DFT results

Compound	System	Method	Remark	Result
H-terminated Si(110) (one H per surface Si atom)	etch step (*Si)(*SiH)2SiH + HCl(g) → (*Si)(*SiH)SiHCl + *SiH2 (HCl breaking the Si-Si chain bond), supercell cross-section 1.25 nm²	r2SCAN+rVV10	-	Si-Cl distance at the transition state (a bond that the reaction forms) 2.62 Å; Si-H distance at the transition state (a bond that the reaction forms) 1.67 Å; Cl-H distance at the transition state (a bond that the reaction breaks) 1.94 Å; Si-Si distance at the transition state (a bond that the reaction breaks) 2.78 Å; lower bound on the transition state's imaginary frequency 482 cm-1
α-cristobalite SiO₂(101) surface with 4.9 single silanols/nm²	etch step (*O)3Si(NH2) + HCl(g) → (*O)2SiCl(NH2) + *OH (HCl breaking the Si-O back bond), supercell cross-section 1.63 nm²	r2SCAN+rVV10	-	Si-Cl distance at the transition state (a bond that the reaction forms) 2.16 Å; O-H distance at the transition state (a bond that the reaction forms) 0.97 Å; Cl-H distance at the transition state (a bond that the reaction breaks) 2.10 Å; Si-O distance at the transition state (a bond that the reaction breaks) 2.26 Å
Si₀.₅Ge₀.₅(100)-(2×1), with one H on each dimer atom	etch step (*Ge)2(*GeH)SiH + HCl(g) → (*Ge)2SiHCl + *GeH2 (HCl breaking the Si-Ge dimer bond), initial Si site coordination: 1 H at 1.49 Å + 3 Ge at 2.38/2.39/2.44 Å, A_cell = 1.22 nm²	r2SCAN+rVV10	one random arrangement of the alloy	Si-Cl distance at the transition state (a bond that the reaction forms) 3.11 Å; Ge-H distance at the transition state (a bond that the reaction forms) 1.80 Å; Cl-H distance at the transition state (a bond that the reaction breaks) 1.93 Å; Si-Ge distance at the transition state (a bond that the reaction breaks) 2.99 Å; lower bound on the transition state's imaginary frequency 619 cm-1